DFT results

When an O atom (bonded to 3 In and 1 Zn at 2.08 to 2.16 Å) in amorphous InGaZnO4 (defect-free, quenched sample 3) is calculated with HSE06 on r²SCAN geometries (remark: such values missed their lab check; a learned potential made the glass), the ¹⁷O QCC (C_Q) is 1.26 MHz.